Simulation summary

A (001)-oriented film of TiC (about 9 Å thick, with Mo for the outermost Ti) was studied in PW91, where its average DOS within approximately ±0.2 eV of the Fermi level equals 0.554 states/eV per atom.
The (100) face of FeCoB₂ (No. 31) (6.0 Å film) was studied in GGA-PBEsol, where its average DOS within approximately ±0.2 eV of the Fermi level equals 0.643 states/eV per atom, its DOS spin polarization near E_F equals -58.52 % and its maximum atom-resolved spin moment equals 1.782 μ_B.